{"compound": "HfZrO4", "space_group": "P-1", "system": "point defect Fe_Hf, ordered phase of the alloy", "method": "DFT-HSE06", "nearest-neighbour Fe–O distance, charge state +3 [Å]": 1.77, "displacement of Fe from the lattice site in charge state +3 [Å]": 0.50, "nearest-neighbour Fe–O distance, charge state +2 [Å]": 1.76, "displacement of Fe from the lattice site in charge state +2 [Å]": 0.46, "nearest-neighbour Fe–O distance, charge state -1 [Å]": 1.95, "displacement of Fe from the lattice site in charge state -1 [Å]": 0.13}
{"compound": "PbZrO3", "space_group": "Pbam", "system": "Fe on Pb's site, on the 4g site with 4 O neighbours at a mean 2.50 Å", "method": "DFT-r2SCAN", "nearest-neighbour Fe–O distance, charge state +3 [Å]": 1.80, "displacement of Fe from the lattice site in charge state +3 [Å]": 1.91, "nearest-neighbour Fe–O distance, charge state +2 [Å]": 1.80, "displacement of Fe from the lattice site in charge state +2 [Å]": 1.49, "nearest-neighbour Fe–O distance, charge state +1 [Å]": 1.82, "displacement of Fe from the lattice site in charge state +1 [Å]": 1.34}
{"compound": "macedonite (PbTiO3)", "system": "point defect Fe_Pb", "method": "DD-RSH-CAM", "nearest-neighbour Fe–O distance, charge state +1 [Å]": 1.92, "displacement of Fe from the lattice site in charge state +1 [Å]": 0.93, "nearest-neighbour Fe–O distance, charge state 0 [Å]": 2.02, "displacement of Fe from the lattice site in charge state 0 [Å]": 0.85, "nearest-neighbour Fe–O distance, charge state -2 [Å]": 2.00, "displacement of Fe from the lattice site in charge state -2 [Å]": 1.02}